Calculated properties

LAK run on Ca2LaGeN (P4/mmm) (remark: doubtful: it includes the strain energy of another functional's geometry) finished: formation energy = -1.0 eV per atom
TASK run on cubic In1 Ni4 Sb1 (F-43m, #216) finished: computed band gap = 0.0 eV
DFT (PBEsol) run on MgMnW2O8 (P2), 1 + 1 superlattice (remark: not the ground state; doubtful) finished: hole mass (harmonic mean over directions) = 2.041 m_e
DFT (PBEsol) run on orthorhombic At4 Cd1 Mg1 (P2221, #17), 2/2 SL finished: hole mass (harmonic mean over directions) = 0.460 m_e
DFT (r2SCAN) run on cubic C1 Zn2 (Fm-3m, #225) finished: volume = 11 Å³ per atom
hybrid DFT (HSE06) run on tetragonal As1 Ga4 P2 Sb1 (I-4, #82) finished: density = 4.887 g/cm³, mean distance to the nearest neighbour = 2.416 Å, lattice constant a = 5.681 Å, lattice constant c = 11.32 Å, mean distance from Ga to its 4 nearest neighbours = 2.460 Å
PET-MAD-S 1.6 (machine-learned potential) run on monoclinic Ba1 F2 Pb1 Sb2 Zn2 (P21/m, #11), 2/2 SL finished: volume = 23 Å³ per atom
DFT (r2SCAN) run on tetragonal C1 Ti2 (I41/amd, #141) finished: computed band gap = 0.0 eV
MGGAC run on tetragonal Ge1 S4 Si1 (I-4, #82), 1/1 SL finished: hole mass (harmonic mean over directions) = 1.290 m_e
r2SCAN+rVV10 run on Ca1 Cl1 S1 Tl1, 2D form, bilayer, 0° twist, Tl atop Ca finished: binding energy of the two layers = 0.185 J/m²
hybrid DFT (HSE06) run on tetragonal Sb2 Si1 Zn1 (I-42d, #122) finished: mean electron effective mass = 0.16 electron masses
hybrid DFT (HSE06) run on tetragonal Co1 In1 Sn1 (P4/nbm, #125), 2/2 SL finished: volume = 18 Å³ per atom
SCAN+rVV10 run on monoclinic Cu1 F1 S1 (C2/m, #12) finished: density of states within about 0.4 eV of the Fermi level = 0.502 states/eV per atom
DFT (r2SCAN) run on monoclinic Ge1 S2 Sc4 Sn1 (P2/m, #10), 1/1 SL (remark: doubtful: it includes the strain energy of another functional's geometry) finished: formation energy = -1.4 eV per atom
hybrid DFT (HSE06) run on orthorhombic Au1 Cu1 Hg1 La1 (Amm2, #38), 1/1 SL finished: density of states within about 0.4 eV of the Fermi level = 0.493 states/eV per atom
PBEsol+SOC run on A15 Nb3Al (Pm-3n) finished: density of states within about 0.4 eV of the Fermi level = 1.305 states/eV per atom
rSCAN run on scheelite-type BaWO4 (remark: doubtful: it includes the strain energy of another functional's geometry) finished: formation energy = -2.9 eV per atom [lab value: formation enthalpy = -407.7 kcal/mol (298 K)]
DFT (PBEsol) run on tetragonal Co1 Ir1 Ti8 (P4/m, #83), 1/1 SL finished: density of states within about 0.4 eV of the Fermi level = 1.236 states/eV per atom
LDA (VWN) run on 1T-NbS2 finished: density of states within about 0.4 eV of the Fermi level = 0.531 states/eV per atom
hybrid DFT (HSE06) run on Na2Cu2BrClI2 (P3m1), 1 + 1 superlattice finished: computed band gap = 2.8 eV
hybrid DFT (HSE06) run on tetragonal Al2 Be1 Te4 (I-4, #82) finished: volume = 29 Å³ per atom
DFT (r2SCAN) run on cubic Mg3 Se4 Zn1 (P-43m, #215) finished: hole mass (harmonic mean over directions) = 0.488 m_e, median energy of the optical transitions = 6.516 eV
AM05 run on monoclinic As2 C1 Cs1 K1 (Cm, #8), 3/3 SL finished: computed band gap = 1.3 eV
PET-MAD-S 1.6+D3(BJ) (machine-learned potential) run on MgSnPAs (Cc) finished: volume = 26 Å³ per atom
r2SCAN+rVV10 run on Ti6SnPb (F4132), 2 + 2 superlattice finished: formation energy = -0.3 eV per atom
DFT (r2SCAN) run on hexagonal C1 N1 Nb1 Sc1 (P-6m2, #187), 2/2 SL finished: formation energy = -1.3 eV per atom
hybrid DFT (HSE06) run on orthorhombic Mo1 Ru2 Si2 Ta1 (Pmm2, #25), 1/1 SL (remark: doubtful: it includes the strain energy of another functional's geometry) finished: formation energy = -0.5 eV per atom
DFT (r2SCAN) run on Na2TiAlTe4 (P-3m1), 2 + 2 superlattice finished: net magnetic moment = 0.1 μB per atom
PBEsol+DMFT run on YNi2B2C (I4/mmm) finished: largest lasting moment of a d shell in the paramagnet = 0.064 μB, largest instantaneous moment of a d shell = 1.044 μB, mass enhancement of the quasiparticles = 1.163
r2SCAN+D3(BJ) run on monoclinic S1 Se6 Te1 Ti4 (Pm, #6) finished: density of states within about 0.4 eV of the Fermi level = 0.331 states/eV per atom
PET-OMAD-S (machine-learned potential) run on trigonal In2 La1 Pd2 Sc1 (P-3m1, #164) finished: bulk modulus = 77 GPa
rSCAN run on orthorhombic Au1 Li1 S1 (Cmcm, #63) (remark: doubtful) finished: hole mass (harmonic mean over directions) = 0.568 m_e